First-principles data

CoHf$_{2}$Ni (Amm2, orthorhombic)
functional: r2SCAN meta-GGA
G: 42.6 GPa
Young's modulus E: 117 GPa
Poisson ratio: 0.38
density: 12.4 g cm⁻³
B: 156 GPa
A^U: 3.2

BaCaCdSb2 (Cmc21)
functional: r²SCAN+rVV10
G: 25.2 GPa
Young's modulus E: 62.3 GPa
Poisson ratio: 0.24
density: 5.40 g cm⁻³
B: 38.3 GPa
A^U: 0.46

Fe$_{10}$O$_{11}$ (P$\bar{1}$, triclinic)
functional: r²SCAN+U
G: 69.7 GPa
Young's modulus E: 184 GPa
Poisson ratio: 0.32
density: 5.62 g cm⁻³
B: 166 GPa
A^U: 0.16

Cu$_{4}$MnZn$_{5}$ (P4/mmm, tetragonal)
functional: r2SCAN meta-GGA
G: 43.9 GPa
Young's modulus E: 118 GPa
Poisson ratio: 0.34
density: 8.23 g cm⁻³
B: 123 GPa
A^U: 7.0

Al$_{5}$Co$_{2}$Y (Immm, orthorhombic)
functional: r2SCAN meta-GGA
G: 53.0 GPa
Young's modulus E: 137 GPa
Poisson ratio: 0.29
density: 4.41 g cm⁻³
B: 106 GPa
A^U: 0.43

AlOSc$_{3}$ (Cmmm, orthorhombic)
functional: r2SCAN meta-GGA
G: 68.2 GPa
Young's modulus E: 167 GPa
Poisson ratio: 0.22
density: 3.48 g cm⁻³
B: 100 GPa
A^U: 0.22

InPtTe$_{4}$ (C2/m, monoclinic)
functional: r²SCAN+rVV10
G: 21.4 GPa
Young's modulus E: 56.2 GPa
Poisson ratio: 0.32
density: 8.19 g cm⁻³
B: 46.5 GPa
A^U: 2.3

ilmenite-type O$_{3}$SbTl
functional: r²SCAN+rVV10
G: 26.0 GPa
Young's modulus E: 65.0 GPa
Poisson ratio: 0.25
density: 7.21 g cm⁻³
B: 25.7 GPa
A^U: 3.7